Compound; Case; Method; E_ads(H) from BEEF-vdW [eV]; E_ads(N) from BEEF-vdW [eV]; E_ads(H) − E_ads(N) (BEEF-vdW) [eV]
gupeiite (triiron silicide); (110) slab, slab: large; BEEF-vdW, on RPBE's structures; -0.63; -0.78; 0.15